When PbTiO3 (Pm-3m) (on the lattice of PbHfO3) is calculated with PBE, the bulk modulus is 88 GPa. In the lab, PbTiO3 (tetragonal perovskite, P4mm) shows a bulk modulus of 82.4 GPa (298 K, Birch-Murnaghan fit with K0' fixed at 4, high-pressure X-ray diffraction).

When Rb2Mn3SnO9 (P63/m) is calculated with PBE+U, the largest spin moment on one atom is 3.150 μB.

When CaGa₂As₂ (R-3m) (-2% uniaxial strain along [11-20]) is calculated with PBE, the mean transverse strain is 0.456 %.

We ran revPBE+D3(BJ) on BiSbSeTe2 (R3m) (+1.5% biaxial strain in the (0001) plane, other dimensions held) (remark: doubtful: the gap is so narrow that the bands may be crossed or inverted) and found that its computed band gap is 0.12 eV.

When HfNbCN (P4/mmm) is calculated with r2SCAN, the density of states within about 0.2 eV of the Fermi level is 0.335 states/eV per atom and the mean Fermi velocity is 8.356 10⁵ m/s.

When PtPdSi₄ (R-3m) (+1.5% shear strain between [1-100] and [0001]) is calculated with RPBE, the density of states within about 0.2 eV of the Fermi level is 0.452 states/eV per atom.

When ordered Sn₀.₂₅Ge₀.₇₅O₂ (C2) is calculated with PBEsol, the formation energy is -1.62 eV/atom.

When SnC₃O₈ (C2/m) is calculated with r2SCAN (remark: doubtful: it includes the strain energy of another functional's geometry), the formation energy is 0.19 eV/atom.

We ran RPBE on vacancy-ordered double perovskite cesium hafnium iodide (remark: doubtful) and found that its hole mass (harmonic mean over directions) is 0.965 m_e.

We ran HSE06 on ordered CoSi₀.₂₅Ge₀.₇₅ (R3) (+2% biaxial strain in the (0001) plane, other dimensions held) (remark: doubtful: the step to a band edge, which was taken from another method's bands, may not hold here) and found that its computed band gap is 0.00 eV.

We ran WC on ordered Hf₀.₄Zr₀.₄Ti₀.₂N (R-3m) and found that its volume is 11.3 Å³/atom.

We ran PBE on cubic perovskite yttrium orthoaluminate and found that its formation energy is -3.20 eV/atom. Measurements on YAlO3 (perovskite, Pnma) find a formation enthalpy of -1813.4 kJ/mol, or -3.7589 eV/atom (298 K).